First-principles data

Q: What does DFT (PBEsol) give for Cd substituting for Mg (next to 9 Mg and 3 Zr) in Mg3Zr2 (space group R-3m) (16.7% Cd)?
A: The mean density of states in a window of roughly ±0.4 eV centred on EF is 0.766 states/eV per atom.

Q: What does PET-OMat-S (machine-learned potential) give for the Yᵢ[0] defect in Y₂ScGa₉ (space group No. 123) (24-atom cell, from the pure elements)?
A: The formation energy E_f is 1.3 eV.